DFT results

Calculations on an α-PbO2-type TiO2 supercell (8 formula units) containing 4 Ge on the Ti sublattice (one quasi-random cell, stress-free) with HSE06 on r2SCAN+rVV10 geometries (remark: the same calculation in r2SCAN+rVV10 missed its lab check; these methods wrongly put other TiO2 phases below rutile; the α-PbO2-type cell's phonons weren't tested) yield an energy relative to rutile of 29.4 meV per formula unit.
Calculations on an O atom (neighbours Zn at 1.80 Å (which has 3 O), Zn at 1.84 Å (3 O), In at 2.13 Å (6 O); 3.55 Å from the defect) at an O vacancy holding one H (charge +1; as H on metal; the missing O was bonded to 2 In and 1 Zn; nearest metals In at 1.7 Å, In at 2.4 Å, Ga at 3.1 Å, Zn at 3.3 Å and In at 3.6 Å) in amorphous InGaZnO4 of low density (4.75 g/cm³) with r2SCAN (remark: such values missed their lab check; a learned potential made the glass) yield a ¹⁷O quadrupolar coupling constant C_Q of 3.98 MHz and an electric field gradient asymmetry parameter of 0.55.
Calculations on the reaction CCCC* → 2 C2* on Si-terminated C54-TiSi2(111) with harmonic transition-state theory on optB88-vdW//rev-vdW-DF2 (remark: the same calculation in rev-vdW-DF2 missed its lab check on barriers; the surface itself rearranges) yield a log10 k_f(200 °C) in s⁻¹ of 1.5, a log10 k_f(300 °C) in s⁻¹ of 3.6, a log10 k_f(400 °C) in s⁻¹ of 5.1 and a log10 of the reverse rate coefficient in s⁻¹ per surface site at 300 °C, for unit coverages of the reacting species of 5.3.
Calculations on aqueous-phase rupture of the Si–Ge linkage in SiH2(GeH3)-GeH3, a cluster mimicking SiGe, by a pair of HF molecules (3 further explicit waters, etchant at 1 mol/L, its parts already together, direct path with no adduct) with ωB97M-V/SMD//B3LYP-D4 (remark: this method missed its lab check; ωB97M-V's barriers for Ge and SiGe are far above those from measured etch rates) yield a gas-phase electronic contribution to the activation free energy at 25 °C of 98.9 kJ mol⁻¹, a solvation part of ΔG_act (continuum model, T = 25 °C) of -40.8 kJ mol⁻¹, a zero-point vibrational energy (ZPVE) contribution to the Gibbs energy of activation at 25 °C of -2.3 kJ mol⁻¹, a thermal contribution to the activation enthalpy (excluding zero-point energy) at 25 °C of 2.2 kJ mol⁻¹ and an entropy term (-TΔS) of the free energy barrier at 25 °C of 48.5 kJ mol⁻¹.
With PBE0-D3(BJ) on r2SCAN+rVV10 geometries, we obtain for the reaction Si-O + HF → Si-F + H-O of one molecule with one Si-O bond in amorphous SiO2 (low density) (mean over 3 typical bonds) (remark: barely checked against measurements; the glass is a bond-switching model; probably about 0.2 eV too low, to judge by coupled cluster on molecules; at some sites the attacked bond doesn't fully break) a reaction barrier measured from the free molecule and the empty glass of 1.07 eV and a reaction barrier measured from the molecule's most stable state beside the bond of 1.29 eV.
With PBEsol on rescaled r2SCAN geometries, we obtain for an isolated [001] wire in vacuum, 0.59 nm in diameter, of IrSi (Pnma) (12 atoms per repeat, as Ir6Si6) (remark: this method missed its lab check on elements' work functions; partly reconstructed from the ideal cut) a work function of 4.65 eV.
Calculations on gaseous ScCp2⁺ (singlet, cation of: bis(cyclopentadienyl)scandium) with ωB97X-D3(BJ) yield a zero point energy (ZPE) of 4.639 eV.
With PBE0-D3(BJ)//ωB97X-D3(BJ), we obtain for the gas-phase ion-pair formation e⁻ + Zr(OMe)3(SMe) → Zr(OMe)3⁺ + SMe⁻ + e⁻ (remark: not checked against measurements) a 0 K thermochemical threshold energy of 7.75 eV.
Calculations on the gas-phase dissociative ionization e⁻ + SnMe2Br2 → SnMeBr2⁺ + CH3 + 2 e⁻ with ωB97M-V//ωB97X-D3(BJ) (remark: not checked against measurements) yield a 0 K thermochemical threshold energy of 10.44 eV.
With RPBE//r2SCAN+rVV10, we obtain for the reaction Hf* + 4 F* + 3 SiI4(g) → Hf vacancy + HfFI3(g) + 3 SiFI3(g) at a top Hf atom (originally bonded to 6 F) on amorphous HfF4 (1.39 nm² cell) (remark: r2SCAN+rVV10 missed its lab check on which materials etch; one site of one small amorphous model) an energy change of the overall reaction per etched atom of 0.36 eV.
With ωB97M-V on a saddle from the learned potential OrbMol-v2, we obtain for the gas-phase oxidative addition RhCl(PF3) + N2H4 → Rh(NH2)2Cl(PF3) (remark: not checked against measurements; DFT didn't confirm this saddle) a relative electronic energy of the singlet TS for step 2 of 2 (separated reactants taken as zero) of -0.3 kJ mol⁻¹.
Calculations on tetragonal P42/nmc HfO2 with Zn substituting 9.38% of the cation sites and charge-compensating vacancies on 4.69% of the O sites (stress-free, one quasi-random Hf29Zn3O61 cell) with HSE06 on r2SCAN+rVV10 geometries (remark: the same calculation in r2SCAN+rVV10 missed its lab check; the tetragonal cell is distorted, and is tetragonal only on average) yield a relative energy with respect to the ferroelectric Pca2_1 phase of -33.4 meV per formula unit.
Calculations on the gas-phase reaction Sc(N(CH3)2)3 → ScH(N(CH3)2)2 + CH3NCH2 with optB88-vdW//PBE0-D3(BJ) (remark: the same calculation in ωB97M-V missed its lab check on main-group barriers; the saddle lies below the separated products) yield an enthalpy of activation at 298 K for a single step of 93.8 kJ mol⁻¹.
Calculations on the reaction F* + aniline → NHPh* + HF on TiN(111) slab with F adatoms filling all the positions that would continue the N sublattice (0.93 nm² cell) with r2SCAN+rVV10 (remark: this method missed its lab check on barriers) yield a reaction barrier from the adsorbed state of 2.35 eV and a transition-state energy relative to the separated reactants of 1.78 eV.
Calculations on the aqueous conversion of [Cu(C6H5O7)(H2O)]²⁻ (roughly tetrahedral, singlet, ligand bound by 1 alcohol OH and 2 carboxyl O, protonated at coordinated alcohol O) to [Cu(C6H5O7)(H2O)2]²⁻ (tetrahedral, singlet, ligand bound by 1 alcohol OH and 1 carboxyl O, protonated at coordinated alcohol O) (balanced by liquid water; ligand, in any protonation state: citrate) with PBE0-D3(BJ)/SMD//B3LYP-D4 with no outer waters (remark: not checked against measurements) yield a Gibbs energy change under standard-state conditions at 25 °C of 7.6 kJ mol⁻¹.
With r2SCAN+rVV10, we obtain for In- and Nb-codoped o-HfO2 (Pca2₁), In at 6.25% and Nb at 6.25% of the cation sublattice (stress-free, one quasi-random Hf28In2Nb2O64 cell, uniform polarization reversal with oxygen crossing the cation planes, through Pbcm) (remark: this method missed its lab check; real films switch at far lower fields) a forward intrinsic coercive field (maximum-slope estimate from the switching path) of 17.1 MV/cm and an E_c,int from the path's maximum slope, backward direction of 16.8 MV/cm.
With CCSD(T)//PBE0-D3(BJ), we obtain for the gas-phase reaction PF4 → PF3 + F a bond dissociation enthalpy (BDE) at 298 K of 225.8 kJ mol⁻¹.
With PBE0-D3(BJ) on r2SCAN+rVV10 geometries, we obtain for one Kr atom in fluorosilicate glass (SiOF) with 7% F (modelled as Si36F8O68) (remark: not checked against measurements; the glass is a bond-switching model) a gas permeation barrier, taken as the maximum insertion energy along the easiest path through the glass with respect to the free gas (median of 5 supercells) of 1.02 eV and a median of E_TS − E_min for diffusion over 5 cells (TS: highest point of the easiest path through the glass, min: lowest-energy site) of 1.26 eV.
With ωB97M-V//ωB97X-D3(BJ), we obtain for the gas-phase dissociative electron attachment e⁻ + SnEtCl2 → SnCl2⁻ + C2H5 (remark: not checked against measurements) a 0 K thermochemical threshold energy of -0.73 eV.
Calculations on polar orthorhombic (Pca21) ZrO2 with Ce on 6.25% of the cation sites ((001) film at -1% biaxial strain, one quasi-random Zr30Ce2O64 cell, uniform polarization reversal through the tetragonal structure) with PBEsol (remark: not checked against measurements) yield a transition-state energy for polarization switching, relative to the initial polar state of 31.7 meV per formula unit, an energy offset of the reversed-polarization state from the starting state, without dopant migration of 2.5 meV per formula unit and a P_s = ΔP/2 along the c axis of 54.4 μC/cm².
With BEEF-vdW on rev-vdW-DF2 geometries, we obtain for an ordered monolayer of the carboxylic acid C7H6O2 (R-COOH → RCOO* + H*, R = phenyl, H* on a surface anion) on bare α-Al2O3(0001) (2.56 molecules per nm², 1 per cell) (remark: not checked against measurements) a grafting energy per molecule from the vapour onto the ungrafted surface (favourable when negative) of -2.18 eV.
Calculations on the gas-phase reaction BHCl2 → BCl2 + H with PBE0-D3(BJ) (remark: not checked against measurements) yield a bond dissociation enthalpy (BDE) at 298 K of 419.9 kJ mol⁻¹ and a ΔS_rxn at 298 K and 1 bar of 117 J/(mol K).
Calculations on a neutral C atom interacting with a neutral N atom in vacuum (lowest electronic state found, head-on collision, by centre-of-mass energy) with scalar-relativistic CCSD(T) (remark: not checked against measurements) yield a minimum interatomic separation R_min in a collision at 1 eV of 0.885 Å, a minimum interatomic separation R_min in a collision at 3 eV of 0.863 Å, a minimum interatomic separation R_min in a collision at 10 eV of 0.803 Å, a minimum interatomic separation R_min in a collision at 30 eV of 0.703 Å, a minimum interatomic separation R_min in a collision at 100 eV of 0.543 Å and a minimum interatomic separation R_min in a collision at 300 eV of 0.358 Å.
Calculations on aqueous-phase hydrolysis of the Si–C linkage in Si(OSiH3)3-CH3, a cluster mimicking a low-dielectric-constant organosilicate, with the assistance of NH3 (3 further explicit waters, etchant at 1 mol/L, associative path) with r2SCAN-D4/SMD//B3LYP-D4 (remark: this method missed its lab check) yield an activation free energy at 25 °C (largest rise from the reactants or any earlier minimum) of 157.1 kJ mol⁻¹ and a base-10 logarithm of the per-bond Eyring rate in s⁻¹ at 25 °C and an etchant concentration of 1 mol L⁻¹ of -14.7.
Calculations on the model's 3 Hf atoms bonded to four O and one Ti in the monoclinic HfO2(001) in a stack of metal-insulator-metal stack of monoclinic (001) HfO2 with (111) TiN electrodes with PBEsol on r2SCAN geometries (remark: atoms' shifts narrowly missed their lab check; one small model of the interface; the shift's zero is unsure by a few tenths of an eV; the frozen core made Hf's shifts 21% too large in test molecules) yield an avg. initial-state Hf 4f CLS w.r.t. the average BE 3–5.5 Å from the metal in m-HfO2(001) of -0.58 eV, a lowest initial-state ΔE_B(Hf 4f) w.r.t. the mean E_B of sites 3–5.5 Å from the metal in monoclinic HfO2(001) of -0.90 eV and a max. initial-state Hf 4f BE shift vs. the mean line in m-HfO2(001) 3–5.5 Å from the metal of -0.43 eV.
With ωB97M(2) with measured sublimation enthalpies and rev-vdW-DF2's formation energy of the solid, we obtain for the reaction 3 Mo(CO)6(g) + 2 SiHCl3(g) → Mo3Si(s) + SiCl4(g) + 18 CO(g) + 2 HCl(g) (remark: the same calculation in ωB97M-V missed its lab check) a ΔH_r at 298 K of 9.34 eV.
With r2SCAN with semicore states, we obtain for an O atom (bonded to 2 In and 1 Zn at 1.98 to 2.08 Å) in amorphous In-Ga-Zn-O (In:Ga:Zn = 5:1:6) (defect-free, quenched sample 3) (remark: such values missed their lab check; a learned potential made the glass) a ¹⁷O quadrupolar coupling constant C_Q of 5.11 MHz.
With r2SCAN+rVV10, we obtain for CO-adsorbed hydroxylated bixbyite Y2O3 (111) surface, 3.1 bridging OH groups/nm² (coverage 0.52 per nm², intact) a slab deformation energy of 0.02 eV, an adsorbate distortion energy of 0.00 eV, an interaction energy (E_int) of the distorted fragments, adsorbate and surface of -0.45 eV, a nonlocal correlation contribution to the adsorption energy (dispersion) of -0.12 eV, a ΔZPVE upon adsorption of 0.04 eV and a highest harmonic wavenumber of the adsorbate of 2148 cm⁻¹.
Calculations on Cl occupying an interfacial Si site in the coherent C54 TiSi2(001)/O-terminated α-quartz SiO2(0001) heterostructure (one solute atom per 0.59 nm², matched at 1:1 surface cells, rotated by 0.1°, SiO2 strained by -2.9% and -3.4%, with a the shortest axis and c the longest) with r2SCAN (remark: not checked against measurements; an idealized interface, with no sites tried inside the SiO2; the fracture surfaces are metastable; the host has moments that may be an artifact; the conductor would break within itself first; the bare oxygen-rich face may have a lower form) yield a substitutional-solute segregation energy to the TiSi2 fracture surface from bulk TiSi2 (negative for favorable segregation) of -3.92 eV.
Calculations on the etch step (*N)2(*NH)SiF + HF(g) + HF(g) → (*N)2SiF2···*NH2 + HF(g) (HF adding across the Si-N back bond (to *NH), with a second HF as the proton's relay) on β-Si3N4(0001) at surface densities of 6.0 F nm⁻² and 6.0 NH nm⁻² (1.50 nm² cell) with transition-state theory on HSE06-D3(BJ)//r2SCAN+rVV10 (remark: r2SCAN+rVV10 missed its lab check on barriers; a lower path may exist) yield a log10 of the rate constant in s⁻¹ for reaction from the adsorbed state at 25 °C of -8.4, a log10 of the rate constant in s⁻¹ for reaction from the adsorbed state at 250 °C of -0.5 and a log10 of the rate constant in s⁻¹ for reaction from the adsorbed state at 600 °C of 3.6.
Calculations on tetragonal (P42/nmc) HfO2 (clamped to the polar phase's (001) plane at 0% biaxial strain, in its own lowest orientation) with PBEsol (remark: not checked against measurements) yield a mean electronic dielectric constant of 5.16.
With r2SCAN + Boltzmann transport with a constant mean free path, we obtain for LiGe (I41/a) (r2SCAN structure) (remark: this method missed its lab check; its Fermi surface is small, so slight doping could change this greatly; a component's sign depends on the scattering that is assumed; the bands' parts of the mean Hall coefficient nearly cancel, so unequal scattering could change even its sign) a weak-field ordinary Hall coefficient at 295 K with the magnetic field along the a axis of -48.2 ×10⁻¹⁰ m³/C, a low-field ordinary Hall coefficient R_H at 295 K for B ∥ c of -49.8 ×10⁻¹⁰ m³/C and an ordinary Hall coefficient R_0 in the weak-field limit at 295 K, averaged over directions (negative for electron-like carriers) of -48.7 ×10⁻¹⁰ m³/C.